Crystal & System & Theory & Remark & ⁶⁷Zn quadrupole coupling constant (C_Q) [MHz] \\
\hline
amorphous In-Zn oxide (In:Zn = 1:5) & Zn atom (bonded to 5 O; to 4 O without the defect; 3.83 Å from the defect) at an O vacancy (charge +2; the missing O was bonded to 2 In and 2 Zn; nearest metals Zn at 2.3 Å, Zn at 2.4 Å, In at 2.4 Å, In at 2.7 Å and Zn at 2.9 Å) & LAK on r²SCAN geometries & such values missed their lab check; a learned potential made the glass & 22.1 \\